DFT results

Calculations on Sc4Y (110) (I4/m) (20.7-Å-thick slab) with hybrid DFT (HSE06) yield an electron work function of 3.09 eV.

Calculations on Ga5Mn2 (100) (P4/mbm) (4.3-Å-thick slab) with DFT (r2SCAN) yield a magnetic moment per atom of 0.78 μB per atom.